Computed values

Re3Hf/Al2O3 was studied in r²SCAN (remark: a learned potential made the glass), where its electrode work function (WF) after interface cleavage equals 3.64 eV and its work per unit area to separate the interface without relaxation equals 3.04 J m⁻².
Within r²SCAN, Zn3Sn/HfO2 (remark: a learned potential made the glass) is found to have an electrode work function (WF) after interface cleavage of 4.24 eV and a work per unit area to separate the interface without relaxation of 0.758 J m⁻².
Within r²SCAN, InMg/ZrO2 (remark: a learned potential made the glass) is found to have an electrode work function (WF) after interface cleavage of 3.56 eV and a work per unit area to separate the interface without relaxation of 1.80 J m⁻².
Within r²SCAN, Co3Ni/HfO2 (remark: a learned potential made the glass) is found to have an electrode work function (WF) after interface cleavage of 4.35 eV and a work per unit area to separate the interface without relaxation of 2.01 J m⁻².
Within r²SCAN, Ti3Si on amorphous Al2O3 (remark: a learned potential made the glass) is found to have an electrode work function (WF) after interface cleavage of 3.48 eV and a work per unit area to separate the interface without relaxation of 2.80 J m⁻².
Within r²SCAN, BaCo/ZrO2 (remark: a learned potential made the glass) is found to have an electrode work function (WF) after interface cleavage of 2.32 eV and a work per unit area to separate the interface without relaxation of 2.50 J m⁻².
Within r²SCAN, SbSn/Al2O3 (remark: a learned potential made the glass) is found to have an electrode work function (WF) after interface cleavage of 4.31 eV and a work per unit area to separate the interface without relaxation of 0.525 J m⁻².
FeTa/HfO2 was studied in r²SCAN (remark: a learned potential made the glass), where its electrode work function (WF) after interface cleavage equals 3.98 eV and its work per unit area to separate the interface without relaxation equals 3.18 J m⁻².
BeSn/HfO2 was studied in r²SCAN (remark: a learned potential made the glass), where its electrode work function (WF) after interface cleavage equals 4.16 eV and its work per unit area to separate the interface without relaxation equals 1.94 J m⁻².
Tc3Ti/Al2O3 was studied in r²SCAN (remark: a learned potential made the glass), where its electrode work function (WF) after interface cleavage equals 3.92 eV and its work per unit area to separate the interface without relaxation equals 2.75 J m⁻².
Within r²SCAN, Nb3Ni on amorphous ZrO2 (remark: a learned potential made the glass) is found to have an electrode work function (WF) after interface cleavage of 3.90 eV and a work per unit area to separate the interface without relaxation of 3.40 J m⁻².
Pt3Nb/Al2O3 was studied in r²SCAN (remark: a learned potential made the glass), where its electrode work function (WF) after interface cleavage equals 4.68 eV and its work per unit area to separate the interface without relaxation equals 1.80 J m⁻².
Within r²SCAN, RuZr/Al2O3 (remark: a learned potential made the glass) is found to have an electrode work function (WF) after interface cleavage of 3.33 eV and a work per unit area to separate the interface without relaxation of 2.88 J m⁻².
Within r²SCAN, NbPd on amorphous ZrO2 (remark: a learned potential made the glass) is found to have an electrode work function (WF) after interface cleavage of 4.11 eV and a work per unit area to separate the interface without relaxation of 2.48 J m⁻².
Mo3Al/ZrO2 was studied in r²SCAN (remark: a learned potential made the glass), where its electrode work function (WF) after interface cleavage equals 4.09 eV and its work per unit area to separate the interface without relaxation equals 2.46 J m⁻².
Within r²SCAN, Co3Fe on amorphous ZrO2 (remark: a learned potential made the glass) is found to have an electrode work function (WF) after interface cleavage of 4.29 eV and a work per unit area to separate the interface without relaxation of 2.02 J m⁻².
Within r²SCAN, Ta3Zr on amorphous HfO2 (remark: a learned potential made the glass) is found to have an electrode work function (WF) after interface cleavage of 3.59 eV and a work per unit area to separate the interface without relaxation of 3.35 J m⁻².
Within r²SCAN, Co3Ba/Al2O3 (remark: a learned potential made the glass) is found to have an electrode work function (WF) after interface cleavage of 2.38 eV and a work per unit area to separate the interface without relaxation of 1.72 J m⁻².
CaTl/Al2O3 was studied in r²SCAN (remark: a learned potential made the glass), where its electrode work function (WF) after interface cleavage equals 2.71 eV and its work per unit area to separate the interface without relaxation equals 2.19 J m⁻².
Within r²SCAN, Os3Ni/HfSiO4 (remark: a learned potential made the glass) is found to have an electrode work function (WF) after interface cleavage of 4.67 eV and a work per unit area to separate the interface without relaxation of 1.07 J m⁻².
Within r²SCAN, Sb3Au/HfO2 (remark: a learned potential made the glass) is found to have an electrode work function (WF) after interface cleavage of 4.49 eV and a work per unit area to separate the interface without relaxation of 0.395 J m⁻².
Pt3Ni/Al2O3 was studied in r²SCAN (remark: a learned potential made the glass), where its electrode work function (WF) after interface cleavage equals 5.27 eV and its work per unit area to separate the interface without relaxation equals 1.39 J m⁻².
Within r²SCAN, CoV/ZrO2 (remark: a learned potential made the glass) is found to have an electrode work function (WF) after interface cleavage of 4.04 eV and a work per unit area to separate the interface without relaxation of 2.99 J m⁻².
Ti3Zr/ZrO2 was studied in r²SCAN (remark: a learned potential made the glass), where its electrode work function (WF) after interface cleavage equals 3.55 eV and its work per unit area to separate the interface without relaxation equals 4.80 J m⁻².
Al3Pt/Al2O3 was studied in r²SCAN (remark: a learned potential made the glass), where its electrode work function (WF) after interface cleavage equals 4.16 eV and its work per unit area to separate the interface without relaxation equals 1.89 J m⁻².
Within r²SCAN, IrPt/ZrO2 (remark: a learned potential made the glass) is found to have an electrode work function (WF) after interface cleavage of 5.28 eV and a work per unit area to separate the interface without relaxation of 1.66 J m⁻².
Au on amorphous HfSiO4 was studied in r²SCAN (remark: a learned potential made the glass), where its electrode work function (WF) after interface cleavage equals 5.12 eV and its work per unit area to separate the interface without relaxation equals 0.215 J m⁻².
Within r²SCAN, CuHf on amorphous HfO2 (remark: a learned potential made the glass) is found to have an electrode work function (WF) after interface cleavage of 3.65 eV and a work per unit area to separate the interface without relaxation of 3.36 J m⁻².
Co3Zr/HfO2 was studied in r²SCAN (remark: a learned potential made the glass), where its electrode work function (WF) after interface cleavage equals 3.58 eV and its work per unit area to separate the interface without relaxation equals 2.84 J m⁻².
Ir3Zr/Al2O3 was studied in r²SCAN (remark: a learned potential made the glass), where its electrode work function (WF) after interface cleavage equals 3.94 eV and its work per unit area to separate the interface without relaxation equals 2.35 J m⁻².
Within r²SCAN, MnNb on amorphous Al2O3 (remark: a learned potential made the glass) is found to have an electrode work function (WF) after interface cleavage of 3.73 eV and a work per unit area to separate the interface without relaxation of 2.46 J m⁻².
Within r²SCAN, Hf3Pb/ZrO2 (remark: a learned potential made the glass) is found to have an electrode work function (WF) after interface cleavage of 3.55 eV and a work per unit area to separate the interface without relaxation of 2.86 J m⁻².